Simulation summary

We ran r²SCAN on monoclinic Ni3Pd4Cu (#12) and found that its energy of formation is 0.00 eV per atom.
We ran r²SCAN on hexagonal Mg4Pt2AlGe (#187) and found that its unscreened plasma energy of free electrons is 4.72 eV, its least unscreened plasma energy over polarisations is 1.21 eV, its lowest plasmon is 15.05 eV, its sunlight absorbed by an opaque piece is 46 %, its daylight through a 10 nm film is 27 % and its width of hyperbolic range is 0.31 eV.